Calculated properties

1. BaAu₄In₄ (space group I422, #97): r²SCAN mass density 9.63 g/cm^3, ΔE vs. competing phases 79 meV atom⁻¹, cohesion energy 3.25 eV/atom, DOS at E_F 0.27 per eV per atom
2. K₂Zn₂O₃ (space group P2₁/c, #14), temperature: 300: r²SCAN lattice thermal conductivity along the most conductive direction at room temperature (BTE, r2SCAN) 4.49 W/(m K), isotopically pure average lattice thermal conductivity at room temperature (r2SCAN, BTE) 3.72 W/(m K), mode-averaged phonon linewidth normalized by frequency at room temperature with the r2SCAN meta-GGA 3.1 %, proportion of the phonon thermal conductivity due to interband tunnelling at room temperature in r2SCAN 10 %, four-phonon (4ph) share of scattering among the phonons responsible for heat transport at room temperature from the Peierls–Boltzmann equation in r2SCAN 12 %, MFP below which phonons contribute 50% of κ_lat at room temperature (r²SCAN, BTE) 21.2 nm
3. LaPd2Al3 (space group P6/mmm): PBEsol ρ(300 K) for 8 nm × 8 nm wire 26.9 micro-ohm cm
4. KBH₄ (space group P6₃mc, #186): r²SCAN hydrostatic piezoelectric charge coefficient 2.1 pC/N, lowest principal piezoelectric d coefficient (E ∥ polar axis) -15.8 pC/N, max. piezoelectric shear coefficient d_shear 44.5 pC/N, k²_max (thickness-shear mode) 20.8 %